Calculated properties

At the DFT (PBEsol) level, the band of the bend of OH bonded to three Hf (mixed with the bend of OH bonded to two Hf; the lower in wavenumber of 2 such; one mode per cell) at the reacting site before the step O-H* + O-HfCl3* → (O)2HfCl2* + HCl (earlier: HfCl4 binds at O-H and loses Cl as HCl; one surface proton had also moved) on hydroxylated monoclinic HfO2(001) (bridging OH density 7.6 nm⁻²) (1.1 nm² cell) (remark: such values missed their lab check in r2SCAN+rVV10; less sure, as it couples to atoms that were held) shows a harmonic frequency of 616 cm⁻¹.
According to r²SCAN-D4//ωB97X-D3(BJ), the gas-phase dissociative ionization e⁻ + B(iPr)3 → B(iPr)2⁺ + iPr + 2 e⁻ (remark: not checked against measurements) has a 0 K thermochemical threshold energy of 9.45 eV.